First-principles data

[DFT (r2SCAN)] Hf2O6RaSr in Pmma: ΔHf = -3.6 eV per atom
[DFT (r2SCAN)] KNiVSe3 in Cmcm (remark: the magnetic order is undecided): magnetic moment = 0.1 μB per atom